Simulation summary

| formula | symmetry | case | method | formation energy per atom [eV/atom] |
|---|---|---|---|---|
| Zn2GeSiN4 | P2_1, monoclinic | - | r²SCAN+rVV10 | -0.70 |
| AlAg3Sc4 | P4/mmm, tetragonal | - | r2SCAN meta-GGA | -0.32 |
| TlLiSe | P4/nmm, tetragonal | - | r2SCAN meta-GGA | -0.91 |
| Ta32Ge32C | R3 | no spin | r2SCAN meta-GGA | -0.28 |
| Ba15Cu32GeO32 | I-4m2 | - | r2SCAN meta-GGA | -1.42 |
| Ti2Mn3Li3O10 | C2/m, monoclinic | - | r²SCAN+U | -2.49 |
| HoP | Fm-3m, cubic | - | r²SCAN+rVV10 | -1.89 |
| PtHoAs | P6_3/mmc, hexagonal | - | r2SCAN meta-GGA | -1.38 |
| Co2GdB2C | I4/mmm, tetragonal | - | r2SCAN meta-GGA | -0.38 |
| Ir2FeU | P4/mmm, tetragonal | - | r2SCAN meta-GGA | -0.50 |
| BiMg2N | R-3m, rhombohedral | - | r2SCAN meta-GGA | -0.62 |
| Hf3LiN4 | I4/mmm, tetragonal | - | r2SCAN meta-GGA | -1.81 |